First-principles data

Q: What does TM give for Mg3Zr2 (space group R-3m)?
A: The density of electronic states g(E) within roughly 0.2 eV on either side of the Fermi level is 0.742 states/eV per atom.

Task: estimate the r2SCAN result for InGaBAs₃ (space group Imm2).
Answer: lowest ω_opt(Γ) (< 0 if imaginary) 57.31 cm-1, isotropic average of the lattice thermal conductivity tensor at 300 K 15.77 W m-1 K-1 and directionally averaged lattice thermal conductivity at 300 K without isotope scattering 15.93 W m-1 K-1